Simulation summary

bcc Sb was studied in GGA-PBE, where its D(E) averaged from about 0.2 eV below to about 0.2 eV above EF equals 0.635 states/eV per atom.